First-principles data

1. U3ReO12 (#229): PBEsol average volume per atom 17 Å3/atom
2. Sr6IrO (#162): HSE06 elastic tensor component C33 61.17 GPa, elastic tensor component C44 4.85 GPa, Hill-averaged Poisson ratio 0.326, polycrystalline P-wave velocity 2.626 km s⁻¹, S-wave velocity of the polycrystalline material 1.336 km s⁻¹, θ_D from the mean sound velocity 129.8 K
3. MoCo4Cu (I422): r2SCAN density of states within about 0.2 eV of the Fermi energy 1.034 states/eV per atom, spin polarization ratio near the Fermi energy -55.34 %, largest single-site spin moment (m_max) 1.574 μB
4. Y3Cu3AlIn2 (#38), Amm2 order with 67% unlike pairs: PBEsol density of states within about 0.4 eV of the Fermi energy 0.527 states/eV per atom
5. Sr2CoPd3Al4 (#115), on the lattice of Sr2CoPd3Ga4: PBEsol average nearest-neighbor distance 2.650 angstrom, mean radius of the first coordination shell around the aluminum site 2.505 angstrom
6. Sr2Rh4NiP3 (#115), +2% biaxial strain in the (100) plane, other dimensions held: PBEsol average nearest-neighbor distance 2.549 angstrom, shortest bond length from Rh to its first coordination sphere 2.374 angstrom, d_max from Rh to its first coordination shell 2.484 angstrom
7. Hf4PbC2Se (#187): PBEsol density of states within about 0.2 eV of the Fermi energy 0.306 states/eV per atom
8. Mg3Pd4Sn2 (#164): r2SCAN ρ 7.948 g/cm³, average nearest-neighbor distance 2.747 angstrom, lattice parameter a 4.537 angstrom, c-axis length 8.625 angstrom, Sn-site bond length averaged over the 14 nearest neighbours 2.989 angstrom
9. InAl3STe5 (#8), at 1.5 GPa: r2SCAN (remark: doubtful) CBM effective mass 0.26 mₑ
10. CrFeH (#51): PBEsol density of states within about 0.2 eV of the Fermi energy 0.768 states/eV per atom
11. Cs4Te3Se (#6): r2SCAN absorption edge at α = 10 μm⁻¹ 1.934 eV, reflectivity R(λ = 589 nm) 21.46 %, refractive index at 589 nm 2.428, extinction coefficient at 589 nm 0.784, refractive index at 193 nm 1.433, extinction coefficient at 193 nm 1.208
12. YIn3Ge4O14 (R-3m): r2SCAN directionally averaged hole effective mass (harmonic mean) 1.504 mₑ
13. Pt3Cu5 (#119): r2SCAN calculated bandgap energy 0.0 eV
14. Si5Ge6C (#156), -0.75% uniaxial strain along [0001]: PBEsol strain energy E_s 0.639 meV atom⁻¹, axial stress under uniaxial loading (tensile positive) -1.312 GPa
15. URuAl5 (#123): PBEsol (remark: not the ground state) average volume per atom 18 Å3/atom
16. CrMn2Ir (#225): RPA@PBEsol (remark: doubtful: it includes the strain energy of another functional's geometry) E_form -0.2 eV per atom